| crystal | system | functional | remark | result |
|---|---|---|---|---|
| amorphous In-Zn mixed oxide with a molar In-to-Zn ratio of 1:3 | Zn atom (bonded to 4 O; to 5 O without the defect; 3.37 Å from the defect) at an O vacancy holding two H (charge 0; as two H on metals; the missing O was bonded to 3 In and 1 Zn; nearest metals In at 2.1 Å, Zn at 2.1 Å, In at 2.2 Å, In at 2.6 Å and Zn at 2.9 Å) | r2SCAN | such values missed their lab check; a learned potential made the glass | ⁶⁷Zn quadrupole coupling constant (C_Q) 18.2 MHz; η_Q 0.37 |
| a-InGaZnO4 at a low density of 5.53 g/cm³ | Zn atom (bonded to 4 O at 1.87 to 2.14 Å), pristine structure from quench run 6 | r²SCAN with semicore states | such values missed their lab check; a learned potential made the glass | ⁶⁷Zn quadrupole coupling constant (C_Q) 47.5 MHz |
| amorphous multicomponent oxide with In, Ga and Zn cations in a mole ratio of 1:1:2 | Zn atom (bonded to 4 O at 1.94 to 1.99 Å), pristine structure from quench run 2 | LAK on r²SCAN geometries | such values missed their lab check; a learned potential made the glass | ⁶⁷Zn quadrupole coupling constant (C_Q) 10.3 MHz |
| amorphous multicomponent oxide with In, Ga and Zn cations in a mole ratio of 4:2:3 | Zn atom (bonded to 4 O; 2.64 Å from the defect) at an O vacancy holding one H (charge +1; as H on metal; the missing O was bonded to 3 In; nearest metals In at 2.0 Å, In at 2.5 Å, Zn at 2.8 Å, In at 2.9 Å and In at 3.3 Å) | HSE06 on r²SCAN geometries | such values missed their lab check; a learned potential made the glass | ⁶⁷Zn quadrupole coupling constant (C_Q) 30.1 MHz |
| amorphous multicomponent oxide with In, Ga and Zn cations in a mole ratio of 1:1:4 | Zn atom (bonded to 4 O; 3.57 Å from the defect) at interstitial H (charge +1; as a hydroxyl; nearest metals Zn at 2.3 Å, Zn at 2.5 Å, Zn at 2.5 Å, In at 2.6 Å and Ga at 2.7 Å) | LAK on r²SCAN geometries | such values missed their lab check; a learned potential made the glass | ⁶⁷Zn quadrupole coupling constant (C_Q) 14.7 MHz |
| amorphous multicomponent oxide with In, Ga and Zn cations in a mole ratio of 2:1:3 | Zn atom (bonded to 5 O; 3.49 Å from the defect) at interstitial H (charge -1; as H on metal; nearest metals Ga at 1.6 Å, Ga at 2.0 Å, Zn at 2.6 Å, Zn at 3.1 Å and In at 3.3 Å) | LAK on r²SCAN geometries | such values missed their lab check; a learned potential made the glass; usually not the lowest form at this charge; the sign means little, as η is near 1 | ⁶⁷Zn quadrupole coupling constant (C_Q) -15.1 MHz |
| amorphous Ga-Zn mixed oxide with a molar Ga-to-Zn ratio of 1:5 | Zn atom (bonded to 4 O at 1.95 to 2.06 Å) (the lower in coupling of 2 such), pristine structure from quench run 2 | r²SCAN with semicore states | such values missed their lab check; a learned potential made the glass | ⁶⁷Zn quadrupole coupling constant (C_Q) -21.5 MHz |
| amorphous multicomponent oxide with In, Ga and Zn cations in a mole ratio of 5:1:6 | Zn atom (bonded to 4 O; 3.64 Å from the defect) at an O vacancy holding one H (charge -1; as H on metal; the missing O was bonded to 2 In and 2 Zn; nearest metals In at 1.6 Å, In at 1.9 Å, In at 2.5 Å, Zn at 2.5 Å and Zn at 2.8 Å) | HSE06 on r²SCAN geometries | such values missed their lab check; a learned potential made the glass; it may ionize in a larger cell; metals trap two of the electrons, and in HSE06 such forms are almost never as stable as charge +1; includes a lasting rearrangement of the glass | ⁶⁷Zn quadrupole coupling constant (C_Q) 14.3 MHz |